First-principles data

Crystal  System  Method  Remark  Core-level Cl 2p3/2 binding energy (from the vacuum level of the adsorbate-free surface, calibrated to one measured line) [eV]
amorphous HfO2 with 6.7 OH per nm²  Cl atom (in Cl3Hf; bonded to Hf; one of 2 alike) of the adsorbed product of the step O-H* + HfCl4 → O-HfCl3* + HCl, coverage 0.84 per nm²  PBEsol ΔSCF on r2SCAN+rVV10 geometries  its lab check passed, but had no case like this; one small patch, and a learned potential made the glass; the product may have lower forms  203.14
NH2/NH-terminated β-Si3N4(0001) with 6.0 NH2 nm⁻² and 6.0 NH nm⁻²  Cl atom (no bond to the surface; accepting 5 H bonds from N) of reacted HCl (split into Cl (with no bond to the surface) and H (on N)), coverage 0.67 × 10¹⁴ cm⁻²  PBEsol ΔSCF on r2SCAN+rVV10 geometries  its lab check passed, but had no case like this; other products may be lower  201.48